Calculated properties

We ran r²SCAN on the (111) surface of L12 Au3Ag in Pm-3m (7.0 Å film) and found that its electronic density of states near the Fermi level (within about 0.2 eV) is 0.464 states/eV per atom.
When a sheet of Bi2Pd in I4/mmm (4 layers) is calculated with PBE+D3(BJ), the average nearest-neighbor distance ⟨dNN⟩ is 2.965 Å, the thickness between the outermost atoms is 22.95 Å and the average layer-to-layer distance is 6.449 Å.
When LiMgPt4 in P-6 is calculated with GGA-PBE, the electronic density of states near the Fermi level (within about 0.4 eV) is 0.536 states/eV per atom.
When a two-dimensional (2D) nanosheet of HfSnSeS₃ is calculated with SCAN (remark: doubtful: it includes the strain energy of another functional's geometry), the E_f is -0.99 eV per atom.
When the (010) surface of GaAlAs2 in Cm (6.0 Å film) is calculated with HSE06@PBE, the theoretical electronic band gap is 1.61 eV.
We ran rev-vdW-DF2 on a sheet of Hf2SSeTe2 in Cm (1 layer) (remark: doubtful: it includes the strain energy of another functional's geometry) and found that its E_f is -1.13 eV per atom.
We ran PBE0 on ordered Si₀.₆₂₅Ge₀.₃₇₅ in P4̄3m (remark: doubtful: it includes the strain energy of another functional's geometry) and found that its mixing energy relative to Ge and Si in the Fd3̄m structure is 15.52 meV/atom.
We ran HSE on a two-dimensional (2D) nanosheet of boron nitride and found that its E_vac − E_CBM is 0.94 eV.